Calculated properties

Compound	System	Method	Remark	Isotropic ²⁹Si hyperfine parameter A_iso [MHz]	²⁹Si dipolar hyperfine coupling T (A∥ = a_iso + 2T) [MHz]
Si-I	interstitial Si adjacent to In at a substitutional site (Si_i–In_Si), charge 0, spin 1/2, about Cs symmetry, nucleus: Si with 3 Si at 2.34 to 2.35 Å and 1 In at 2.59 Å, 2.94 Å from the atom with the most spin	PBEsol on HSE06 geometries	probably depends on the cell's size; the isotropic part lacks core polarization	-19.8	-2.52